First-principles data

Q: What does r²SCAN give for hafnium-doped GaAs (F-43m) with a dopant concentration of 3.4×10²⁰ atoms/cm³ (1.56% of the gallium replaced) (periodic neutral impurities, r2SCAN lattice of the undoped host, spin-orbit coupling neglected) (remark: not checked against measurements; dopant states pin the Fermi level, so the carrier count is an estimate)?
A: The change in VBM energy due to doping, with the host atom cores as reference is -0.051 eV, the unfolded weight at the valence band edge Ev is 96 %, the percentage contribution of hafnium to the valence band maximum (VBM) is 1.2 %, the VB edge exchange splitting (minority spin minus majority spin) is 0.004 eV, the EC(doped) − EC(undoped) with the host cores aligned is 0.021 eV and the spectral weight retained by the conduction band edge is 97 %.

Q: What does r²SCAN give for InGaZnO4 (R3m) with As on 11.1% of the Ga sites (1.4×10²¹ cm⁻³) (crystal with Ga and Zn in separate layers, periodic array of neutral dopants, at the undoped r2SCAN lattice, site symmetry m, no spin-orbit coupling) (remark: not checked against measurements; another form is close in energy, and other methods may prefer it)?
A: The change in VBM energy due to doping, with the host atom cores as reference is -0.010 eV, the unfolded weight at the valence band edge Ev is 99 % and the percentage contribution of arsenic to the valence band maximum (VBM) is 0.1 %.

Task: estimate the r²SCAN result for heavily Mg-doped 4H-SiC (P6_3mc) with 2.78% substitution on the C sublattice (1.3×10²¹ cm⁻³) (periodic array of neutral dopants, site beside 4 Si (quasi-cubic), at the undoped r2SCAN lattice, site symmetry 1, no spin-orbit coupling) (remark: not checked against measurements; another form is close in energy, and other methods may prefer it).
Answer: change in VBM energy due to doping, with the host atom cores as reference -0.129 eV, unfolded weight at the valence band edge Ev 86 %, percentage contribution of magnesium to the valence band maximum (VBM) 0.2 %, EC(doped) − EC(undoped) with the host cores aligned 0.164 eV, spectral weight retained by the conduction band edge 65 % and Mg character of the CBM 1.7 %

Task: estimate the LAK on r2SCAN geometries result for Ge-doped BP (F-43m, 6.25% of B sites substituted, 2.7×10²¹ cm⁻³) (periodic neutral impurities, r2SCAN lattice of the undoped host, spin-orbit coupling neglected) (remark: not checked against measurements).
Answer: change in VBM energy due to doping, with the host atom cores as reference -0.042 eV, unfolded weight at the valence band edge Ev 97 %, percentage contribution of germanium to the valence band maximum (VBM) 4.2 %, EC(doped) − EC(undoped) with the host cores aligned -0.243 eV, spectral weight retained by the conduction band edge 91 % and Ge character of the CBM 8.5 %

Q: What does TASK on r2SCAN+rVV10 geometries give for γ-InSe (R3m) doped with Sn on 6.25% of the In sites (1.1×10²¹ cm⁻³) (bulk layered crystal, periodic neutral dopants, site beside 3 Se and 1 In (upper half of its layer, along z), undoped r2SCAN+rVV10 lattice, site symmetry 3m, no SOC) (remark: not checked against measurements; another form is close in energy, and other methods may prefer it; its carriers are neither clearly free nor bound)?
A: The change in VBM energy due to doping, with the host atom cores as reference is -0.043 eV, the unfolded weight at the valence band edge Ev is 98 %, the percentage contribution of tin to the valence band maximum (VBM) is 1.3 % and the VB edge exchange splitting (minority spin minus majority spin) is 0.014 eV.

Q: What does TASK on r2SCAN geometries give for lithium-doped ZnTe (F-43m) with a dopant concentration of 5.6×10²⁰ atoms/cm³ (3.12% of the zinc replaced) (neutral dopants in a periodic supercell, lattice constants fixed at the undoped r2SCAN+rVV10 values, without SOC) (remark: not checked against measurements)?
A: The change in VBM energy due to doping, with the host atom cores as reference is 0.038 eV, the unfolded weight at the valence band edge Ev is 99 %, the percentage contribution of lithium to the valence band maximum (VBM) is 0.2 %, the EC(doped) − EC(undoped) with the host cores aligned is 0.053 eV, the spectral weight retained by the conduction band edge is 92 % and the Li character of the CBM is 0.0 %.

Q: What does HSE06 on r2SCAN geometries give for GaAlAs2 (P-4m2) at a substitutional Mg doping level of 1.4×10²¹/cm³ (12.5% of Ga positions) (non-SOC calculation, ordered alloy host at its undoped r2SCAN lattice constants, periodic neutral impurity array) (remark: not checked against measurements)?
A: The change in VBM energy due to doping, with the host atom cores as reference is 0.088 eV, the unfolded weight at the valence band edge Ev is 97 %, the percentage contribution of magnesium to the valence band maximum (VBM) is 0.8 %, the EC(doped) − EC(undoped) with the host cores aligned is 0.210 eV, the spectral weight retained by the conduction band edge is 87 % and the Mg character of the CBM is 0.9 %.

Task: estimate the TASK on r2SCAN geometries result for Nb-substituted ZnO (P63mc, Zn-site dopant fraction 1.39%, dopant density 5.9×10²⁰ cm⁻³) (dopants neutral and periodically arranged, cell fixed at undoped r2SCAN, Wyckoff site symmetry m, no SOC) (remark: not checked against measurements; another form is close in energy, and other methods may prefer it).
Answer: change in VBM energy due to doping, with the host atom cores as reference -0.015 eV, unfolded weight at the valence band edge Ev 93 %, percentage contribution of niobium to the valence band maximum (VBM) 0.0 %, VB edge exchange splitting (minority spin minus majority spin) 0.001 eV, EC(doped) − EC(undoped) with the host cores aligned -0.048 eV and spectral weight retained by the conduction band edge 98 %